Computed values

| crystal | symmetry | system | theory | remark | result |
|---|---|---|---|---|---|
| bare Si0.5Ge0.5(001)-2×1 surface | - | reaction Si2H6(g) → Si2H5* + H* (dissociative adsorption) at the two atoms of one dimer (bare Si and bare Si), surface cell area 2.46 nm² | HSE06-D3(BJ)//r²SCAN+rVV10 | r2SCAN+rVV10 missed its lab check on barriers; one random arrangement of the alloy | activation barrier relative to the adsorbed state 0.33 eV; energy of the transition state above the separated reactants -0.50 eV; backward reaction barrier 2.08 eV; overall kinetic barrier (largest cumulative energy climb between any state and a later one) 0.33 eV |
| monoclinic HfO2(-111) fluorinated to 18.3 F atoms/nm² | - | surface Hf atom (bonded to 4 F and O, and to 2 N of the adsorbate; 0.1 Å below the adsorbate-free surface's top heavy atom) beside intact adsorbed SiMe2(NMe2)2, adsorbed at an areal density of 0.76/nm² | r²SCAN ΔSCF on r²SCAN+rVV10 geometries | its lab check passed, but had no case like this; the surface is metastable, as it has a lower form; its calibration, in a metal, may not carry over; a bond of the surface opens; less sure for a transition metal in a compound | Hf 4f7/2 core-electron binding energy (CEBE) from the adsorbate-free substrate's vacuum level on a scale anchored to one measured line 24.93 eV |
| vapor-phase ligand metathesis of NbF5 with AlI3 giving NbF4I and AlFI2 | - | - | ωB97X-D3(BJ) | - | interatomic distance R(Nb-I) of the newly created bond in the first product 2.59 Å; Mayer bond order of the first product's new niobium–iodine bond 1.23; Hirshfeld charge of Nb in the first product 0.98 e; new Al–F bond length in the second product 1.64 Å; MBO of the newly formed Al–F bond in product 2 1.14; charge on the aluminum centre in the second product by Hirshfeld partitioning 0.50 e |
| reaction RuO3* → RuO2* + O* on Ru/Si-terminated CsCl-type RuSi(110) | - | - | harmonic transition-state theory on r²SCAN+rVV10//rev-vdW-DF2 | the same calculation in rev-vdW-DF2 missed its lab check on barriers; the surface itself rearranges; only an estimate, as no saddle converged; a reactant or product has no intact minimum | log10(k_rev/s⁻¹) at 300 °C, per site at unit coverages 4.6 |
| polar o-Hf0.5Zr0.5O2 co-doped with cation-site Nb (12.5%) and anion-site N (6.25%) | - | σ = 0, Hf14Zr14Nb4O60N4 SQS (one configuration), monodomain, direction 1 = longest axis, direction 3 = +P defined from the fluorite structure | HSE | not checked against measurements | elastic constant C11 352 GPa; elastic constant C22 414 GPa; elastic constant C33 413 GPa; elastic constant C23 134 GPa; elastic constant C13 98 GPa; elastic constant C12 128 GPa |
| cleavage of the Si–O bond in Si(OSiH3)2(CH3)-OSiH3, a molecular model of low-k organosilicate glass, by aqueous H3PO4 + H3O⁺ | - | 3 more waters included explicitly, 1 mol dm⁻³ etchant with its components already associated, proceeds directly with no adduct | PBE0-D3(BJ)/SMD//B3LYP-D4 | this method missed its lab check | free energy of the pre-reaction complex with respect to the isolated reactants at 25 °C 23.2 kJ/mol; transition-state free energy relative to infinitely separated reactants at 25 °C (new Si–O bond forms as old Si–O bond breaks, with 2 H transfers) 71.5 kJ/mol; relative free energy of the product complex (PC) at 25 °C, with the sum of the isolated reactants set to zero 21.8 kJ/mol |
| isolated neutral F–Sn atom pair | - | most stable electronic state found | scalar-relativistic r²SCAN | - | energy gap between the two lowest electronic configurations found at 0.9 Å 0.86 eV; energy gap between the two lowest electronic configurations found at 1 Å 0.25 eV |
| InN | P63mc | As substituting for In at the I2 intrinsic stacking fault on (0001), charge state 0 | PBEsol on r²SCAN geometries | not checked against measurements; the reference site may not be converged; the charge may not stay on the guest | ΔE_seg (site adjacent to the fault plane, nearest position, negative = segregation favored) -0.016 eV; ΔE_seg (most favorable site near the fault, negative = segregation favored) -0.111 eV |
| the gas-phase ion-pair formation e⁻ + TiCpF → TiCp⁺ + F⁻ + e⁻ | - | - | r²SCAN-D4//ωB97X-D3(BJ) | not checked against measurements | thermochemical threshold at 0 K 9.03 eV |
| Gd-doped wurtzite AlN with Gd on 16.7% of cation sites | - | (0001)-oriented film at -3% epitaxial strain, biaxial, one Al40Gd8N48 special quasirandom structure, uniform switching through the hexagonal layered (h-BN-type) phase | r²SCAN+rVV10 | - | Psp (half the switching charge along c) 136.6 μC/cm²; average anion displacement during polarization switching, measured against the cations 1.305 Å; path-averaged Z* per anion -2.89 e |
| Al(CH3)2Cl/Ni(111) adsorption system | - | - | rev-vdW-DF2 | a bond is so stretched that an adsorbate may be little more than its pieces; a pose with a barely broken bond is lower; some starts fell apart, so it may be short-lived | zero-point energy change on adsorption (ΔZPE) -0.01 eV; q_ads (Bader) 0.34 e; ΔΦ upon adsorption (1 adsorbate per 0.85 nm²) -0.61 eV; wavenumber of the stiffest harmonic adsorbate mode 3022 cm-1 |
| elementary step C2H5* → CH3* + CH2* over the Si termination of C49-TiSi2(021) indexed with a < c < b | - | - | harmonic transition-state theory on optB88-vdW//rev-vdW-DF2 | the same calculation in rev-vdW-DF2 missed its lab check on barriers | log10 of the forward rate constant in s⁻¹ at 200 °C -8.0; log10 of the forward rate constant in s⁻¹ at 300 °C -4.2; log10 of the forward rate constant in s⁻¹ at 400 °C -1.5; log10(k_rev/s⁻¹) at 300 °C, per site at unit coverages -5.4 |
| aqueous conversion of [Ti(C5H8NO2)(OH)3(H2O)] (distorted octahedral, singlet, ligand bound by 1 amine N and 1 carboxyl O) to [Ti(C5H9NO2)(OH)4] (trigonal bipyramidal, singlet, ligand bound by 1 carboxyl O, protonated at amine N) | - | balanced by liquid water; ligand, in any protonation state: L-prolinate | PBE0-D3(BJ)/SMD//B3LYP-D4 with no outer waters | not checked against measurements | standard Gibbs free energy change at 25 °C 16.6 kJ/mol |
| N_O defect in melt-quenched amorphous InGaZnO4 (quench rate: 270 K/ps) | - | O site with d(O–Ga) = 1.90 Å, d(O–Zn) = 1.98, 2.05 Å and d(O–In) = 2.19 Å in the defect-free cell, εF at CBM, μ = ½E(N2) and ½E(O2) | r²SCAN | a learned potential made the glass; not checked against measurements, and a related check on crystals missed; a single hole may be bound too weakly; one site in one model | charged-state formation energy (q = 0) 4.65 eV |
| NH2⁺ formation by elimination of neutral IrF3 from gas-phase IrF3(NH2)⁺ | - | - | ωB97M-V//ωB97X-D3(BJ) | not checked against measurements; a ground state's spin is unsure; spin-contaminated | fragmentation energy at 0 K 3.80 eV |
| gas-phase dissociative ionization e⁻ + BF3(NHMe2) → BF3⁺ + HNMe2 + 2 e⁻ | - | - | B2GP-PLYP-D3(BJ)//ωB97X-D3(BJ) | not checked against measurements | thermochemical threshold at 0 K 16.63 eV |
| Mg-doped polar orthorhombic HfO2 (Pca2₁) with Mg on 3.12% of cation sites and charge-compensating vacancies on 1.56% of O sites | - | (001) epitaxial film, +1% biaxial strain, alloy modeled by one Hf31MgO63 SQS | r²SCAN+rVV10 | - | effective CN of Mg 5.4; mean interatomic distance from Mg to its bonded neighbors 2.104 Å; effective CN of Hf 6.7; mean interatomic distance from Hf to its bonded neighbors 2.135 Å; effective CN of O 3.4; mean interatomic distance from O to its bonded neighbors 2.134 Å |
| RhH(PF3)4(g) + 9/2 O3(g) → Rh(s) + 4 POF3(g) + 9/2 O2(g) + 1/2 H2O(g) | - | - | ωB97M-V with measured sublimation enthalpies | this method missed its lab check | ΔHr at 298 K -19.83 eV |
| N dangling bond (backed by two Si) with added H near the interface of SiO2 on Si3N4 | - | 2.9 Å into the a-Si3N4 from interface 2 | HSE | one site in one model; shallow levels aren't counted; a lower structure may be missing | charge state stable throughout the band gap of amorphous Si3N4 0.00 e |
| gas-phase reaction SiCl(CH3)3 → SiCl(CH3)2 + CH3 | - | - | a collision-limit estimate on r²SCAN-D4//PBE0-D3(BJ) with Lindemann falloff | not checked against measurements | log10 of the upper limit to the rate constant in s⁻¹ at 300 °C in 100 Pa of N2 -13.6 |
| cubic diamond (C) | - | substitutional chlorine, charge -2, spin 1/2, about Cs symmetry, nucleus: C with 4 C at 1.53 to 1.55 Å, 2.34 Å from the atom with the most spin, mean of 2 alike | r²SCAN on HSE06 geometries | - | spin density integrated over the atom's Voronoi cell 0.028 electrons |
| the aqueous oxidation of the Al-Sb bond of Al(OH)2(H2O)-SbH2 (a cluster model of AlSb) by H2O2 | - | 3 further explicit waters, etchant at 1 mol/L, multistep oxidation | r²SCAN-D4/SMD//B3LYP-D4 | this method missed its lab check; the change with temperature is unreliable; the metal has fewer neighbors than in many solids, so may react far more easily than its film; the metal may hold too few waters; ωB97M-V's barriers on metals are below measured ones | base-10 logarithm of the per-bond Eyring rate in s⁻¹ at 80 °C and an etchant concentration of 1 mol L⁻¹ 9.2 |
| transition state of the gas-phase oxidative addition MoCp2 + H2 → MoH2Cp2 | - | via the spin-triplet route | ωB97X-D3(BJ) | - | imaginary-mode wavenumber (magnitude) 359 cm-1; q_Hirshfeld (first reactant fragment) 0.09 e; net unpaired spin population on the atoms from the first reactant 1.96 |
| SeZn | - | hafnium replacing zinc | DD-RSH-CAM | - | maximum stable charge state, q_max 2 e; lowest stable net charge 0.00 e |